DFT results

## orthorhombic BeAl2O4 (beryllium aluminate) (space group Pnma), Na interstitial
the study of a defect (r2SCAN, against HSE06's band edges, with one trapped carrier's self-interaction removed) results
mid-gap defect formation energy in the most favourable chemical-potential limit: 3.34 eV
formation energy of interstitial Na at mid-gap, referenced to elemental Na: 3.19 eV

## Mo3As5Te2 (space group I4/mmm), interstitial H
the study of a defect (r2SCAN+rVV10, against HSE06's band edges) results
mid-gap defect formation energy in the most favourable chemical-potential limit: 1.39 eV

## HfZr3Sn4O12 (space group Pc), N on O's site
the study of a defect (r2SCAN+rVV10, against HSE06's band edges) results
mid-gap defect formation energy in the most favourable chemical-potential limit: 1.27 eV

## monoclinic RuCd2Cl6 (space group C2/m), H interstitial
the study of a defect (r2SCAN+rVV10, against HSE06's band edges) results
mid-gap defect formation energy in the most favourable chemical-potential limit: 1.58 eV

## orthorhombic CuYBaSe3 (space group Cmcm), H interstitial
the study of a defect (r2SCAN, against HSE06's band edges) results
mid-gap defect formation energy in the most favourable chemical-potential limit: 1.89 eV
formation energy of interstitial H⁺ with the Fermi level at the valence band maximum: 0.99 eV

## In2SbP (space group I-42d), interstitial H
the study of a defect (r2SCAN, against HSE06's band edges) results
mid-gap defect formation energy in the most favourable chemical-potential limit: 1.33 eV

## tetragonal Ga2SiSe (space group I-42d), substitutional Cd on the Ga site
the study of a defect (r2SCAN, against HSE06's band edges) results
mid-gap defect formation energy in the most favourable chemical-potential limit: 0.89 eV

## Ga4As2S3 (space group Cmc21), Ge on As's site
the study of a defect (r2SCAN+rVV10, against HSE06's band edges, with one trapped carrier's self-interaction removed) results
mid-gap defect formation energy in the most favourable chemical-potential limit: 0.74 eV

## chalcopyrite zinc germanium nitride, substitutional Te on the N site
the study of a defect (r2SCAN, against HSE06's band edges) results
mid-gap defect formation energy in the most favourable chemical-potential limit: 4.95 eV

## tetragonal Be5Sb2Te4 (space group I4_1/amd), substitutional Li on the Be site
the study of a defect (r2SCAN+rVV10, against HSE06's band edges) results
mid-gap defect formation energy in the most favourable chemical-potential limit: 0.19 eV

## monoclinic CdCa3O4 (space group P2/c), substitutional Na on the Ca site
the study of a defect (r2SCAN, against HSE06's band edges) results
mid-gap defect formation energy in the most favourable chemical-potential limit: -0.52 eV

## orthorhombic MgYLaTeSe3 (space group Pnma), substitutional Li on the Mg site
the study of a defect (r2SCAN, against HSE06's band edges, with one trapped carrier's self-interaction removed) results
mid-gap defect formation energy in the most favourable chemical-potential limit: 0.27 eV

## monoclinic AlBaGeN3 (space group P2_1), N-site vacancy
the study of a defect (r2SCAN, against HSE06's band edges) results
mid-gap defect formation energy in the most favourable chemical-potential limit: 1.87 eV

## orthorhombic CuAlS2 (copper aluminum disulfide) (space group Pna2_1), substitutional Be on the Al site
the study of a defect (r2SCAN+rVV10, against HSE06's band edges) results
mid-gap defect formation energy in the most favourable chemical-potential limit: -0.41 eV

## trigonal MgCaAsI (space group P-3m1), substitutional Li on the Mg site
the study of a defect (r2SCAN+rVV10, against HSE06's band edges, with one trapped carrier's self-interaction removed) results
mid-gap defect formation energy in the most favourable chemical-potential limit: 0.08 eV

## tetragonal BP (boron phosphide) (space group P4_2/mnm), H interstitial
the study of a defect (r2SCAN, against HSE06's band edges, with one trapped carrier's self-interaction removed) results
mid-gap defect formation energy in the most favourable chemical-potential limit: 2.56 eV